DFT results

amorphous phase of InGaZnO₄ (3 K/ps quench), O atom (bonded to 3 In at 2.06 to 2.09 Å), defect-free, melt-quenched sample 2; LAK on r2SCAN geometries (remark: such values missed their lab check; a learned potential made the glass); quadrupole coupling C_Q of ¹⁷O: 4.00 MHz